According to r2SCAN, a (11-20)-oriented surface of lanthanum zirconium nickel germanide LaZrNi2Ge2 (P-3m1) (8.3 Å film) has a density of states within about 0.2 eV of the Fermi energy of 0.670 states/eV per atom.

At the r2SCAN+SOC level, a (010)-oriented surface of Mg-Rh-Bi compound Mg5Rh6Bi (Cmmm) (13.2 Å film) shows a density of states within about 0.2 eV of the Fermi energy of 0.423 states/eV per atom.

At the BEEF-vdW level, a (100)-oriented surface of Ag-Zn-In compound Ag4ZnIn2 (C2/m) (17.4 Å film) shows a density of states within about 0.2 eV of the Fermi energy of 0.333 states/eV per atom.

At the PBEsol level, a (11-20)-oriented surface of titanium chromium nitride Ti3CrN4 (R-3m) (4.5 Å film) shows a density of states within about 0.2 eV of the Fermi energy of 0.602 states/eV per atom, a spin polarization P close to the Fermi level of 22.34 % and a largest local spin magnetic moment μ_spin of 1.633 μB.

At the rVV10 level, a 2D sheet of niobium sulfide NbS2 (P-6m2) (1 layer) shows a density of states within about 0.2 eV of the Fermi energy of 0.983 states/eV per atom.

According to PBEsol, a (100)-oriented surface of tungsten titanium oxide WTiO4 (P21212) (7.0 Å film) (remark: doubtful: the average over energy may be far from the value at the Fermi level itself, and can even change the other way) has a density of states within about 0.2 eV of the Fermi energy of 0.557 states/eV per atom.

According to r2SCAN, a (100)-oriented surface of barium ruthenium iridium arsenide BaRuIrAs2 (I-4m2) (4.1 Å film) has a density of states within about 0.2 eV of the Fermi energy of 0.439 states/eV per atom.

According to rev-vdW-DF2, the (11-20) surface of AuInBi (P63mc) (4.5 Å film) has a density of states within about 0.2 eV of the Fermi energy of 0.719 states/eV per atom.

According to HSE06, the (11-20) surface of Fe2Co3Pd3 (P3m1) (6.6 Å film) has a density of states within about 0.2 eV of the Fermi energy of 0.259 states/eV per atom, a spin polarization P close to the Fermi level of -5.34 % and a largest local spin magnetic moment μ_spin of 3.405 μB.

At the GAM level, the Y-Pt-Al compound YPt2Al (P63/mmc) shows a density of states within about 0.2 eV of the Fermi energy of 0.520 states/eV per atom.

According to r2SCAN+rVV10, a (100)-oriented surface of scandium manganese phosphide ScMn4P2 (P42/mnm) (13.5 Å film) (remark: doubtful) has a density of states within about 0.2 eV of the Fermi energy of 0.774 states/eV per atom.

According to HSE06, a (100)-oriented surface of Ta-W-Mo compound Ta2WMo6 (C2/m) (12.2 Å film) has a density of states within about 0.2 eV of the Fermi energy of 0.495 states/eV per atom.

According to HSE06, a Zr4GeSi(101) slab (P4/mcc) (8.3 Å film) has a density of states within about 0.2 eV of the Fermi energy of 0.497 states/eV per atom.

According to r2SCAN+SOC, a (110)-oriented surface of Ta-Pd compound TaPd (P4/mmm) (9.8 Å film) has a density of states within about 0.2 eV of the Fermi energy of 0.924 states/eV per atom.

According to r2SCAN, a (110) slab of V-Mo-Pd compound V2MoPd (about 11 Å thick, with Pt for the outermost Pd) has a density of states within about 0.2 eV of the Fermi energy of 1.006 states/eV per atom.

At the WC level, Fe3Pt2 (I4/mmm) shows a density of states within about 0.2 eV of the Fermi energy of 0.914 states/eV per atom, a spin polarization P close to the Fermi level of -66.07 % and a largest local spin magnetic moment μ_spin of 3.060 μB.

At the PBEsol level, the Zr-Pt compound ZrPt8 (I4/mmm) shows a density of states within about 0.2 eV of the Fermi energy of 0.909 states/eV per atom.

At the EV93 level, a (100) slab of Ta-Nb-W-Mo compound TaNb2W2Mo (about 10 Å thick (on the ordered crystal's own axes), with Ti for the outermost Mo) shows a density of states within about 0.2 eV of the Fermi energy of 1.207 states/eV per atom.

According to mBEEF, a (110) slab of Y-Zn-Ga compound Y3Zn2Ga (about 8 Å thick, with In for the outermost Ga) has a density of states within about 0.2 eV of the Fermi energy of 0.760 states/eV per atom.

According to HSE06, a (100)-oriented surface of Ti-Ta-Ni-Al compound Ti2TaNi2Al5 (P4/mbm) (17.2 Å film) has a density of states within about 0.2 eV of the Fermi energy of 0.379 states/eV per atom.

At the HSE06 level, a (010)-oriented surface of Sr-Pd-Ag compound Sr2PdAg (P21/m) (6.9 Å film) shows a density of states within about 0.2 eV of the Fermi energy of 0.581 states/eV per atom.

At the PBEsol level, a (010)-oriented surface of Co-Pt-Ni compound CoPt3Ni2 (Cmmm) (5.7 Å film) shows a density of states within about 0.2 eV of the Fermi energy of 1.506 states/eV per atom, a spin polarization P close to the Fermi level of -45.05 % and a largest local spin magnetic moment μ_spin of 2.096 μB.

According to LDA, a (110)-oriented surface of Sc-Ni-Al compound Sc2NiAl (P4/mmm) (4.5 Å film) has a density of states within about 0.2 eV of the Fermi energy of 1.296 states/eV per atom.

At the r2SCAN level, a (001)-oriented surface of Pt-Ag compound PtAg2 (P2/m) (12.3 Å film) shows a density of states within about 0.2 eV of the Fermi energy of 0.352 states/eV per atom.